Computed values

Within r²SCAN, the (0001) surface of Co-Ni compound CoNi₃ (space group P6₃/mmc) (remark: on (0001), next to Co and Ni) is found to have an energy of dissociatively adsorbed H₂S with adjacent fragments, using the r²SCAN functional of -1.73 eV.
Within r²SCAN, the (201) surface of Ni-Ir-In compound NiIrIn₃ (space group P2₁/m) (remark: on (201), S next to In and Ir, H to Ni) is found to have an energy of dissociatively adsorbed H₂S with adjacent fragments, using the r²SCAN functional of -1.30 eV.
Within r²SCAN, the (0001) surface of CoNi2 (space group P-3m1) (remark: on (0001), next to Ni) is found to have an energy of dissociatively adsorbed H₂S with adjacent fragments, using the r²SCAN functional of -1.53 eV.
The (001) surface of Mg-Rh-Pt-Bi compound Mg₂Rh₂PtBi (space group P4/nmm) was studied in r²SCAN (remark: on (001), S next to Bi, H to Mg and Rh), where its energy of dissociatively adsorbed H₂S with adjacent fragments, using the r²SCAN functional equals -0.32 eV.